| Crystal | System | Functional | Shortest Cu–Cu bond [Å] | Longest Cu–Cu bond [Å] | Surface–adsorbate Cu–Co bond length [Å] |
|---|---|---|---|---|---|
| Cu(111) (clean surface) | surface Cu atom (bonded to 9 Cu, and to Co of the adsorbate; level with the adsorbate-free surface's top heavy atom) beside intact adsorbed CoCp(CO)2, surface coverage 1.14 nm⁻² | r2SCAN+rVV10 | 2.50 | 2.55 | 2.69 |